* YMoN3 in R3c: DFT (r2SCAN) E_form -1.1 eV/atom
* Mn2ScB in No. 63, (0 4 1)-oriented surface: DFT (r2SCAN) surface energy σ 1.8 J m-2